Simulation summary

With r2SCAN+rVV10, we obtain for a surface Ta atom (bonded to 5 N, and to O of the adsorbate; 0.5 Å below the adsorbate-free surface's top heavy atom; one of 2 alike) beside intact adsorbed O2 on bare cubic TaN(100), distorted (coverage 0.65 per nm²) (remark: the thin slab distorts; the surface is metastable, as it has a lower form; at best metastable, as a reacted form is lower) a distance from Ta to its nearest bonded N neighbour of 2.19 angstrom, a longest Ta–N bond length of 2.36 angstrom and a distance from surface Ta to the bonded O atom of the adsorbate of 1.98 angstrom. With r2SCAN+rVV10, we obtain for a Ta atom (in C10H30N5Ta; bonded to 5 N, and to O of the surface) of reacted Ta(NMe2)5 (split into C8H24N4Ta (on Ga and O) and C2H6N (on Ga)) on bare amorphous InGaZnO4 (coverage 0.86 per nm²) (remark: one small patch, and a learned potential made the glass; other products may be lower) a distance from Ta to its nearest bonded N neighbour of 1.99 angstrom, a longest Ta–N bond length of 2.58 angstrom, a Ta–O bond length to the surface of 1.89 angstrom and a vertical offset Δz from the highest non-H atom of the pre-adsorption surface of 1.4 angstrom.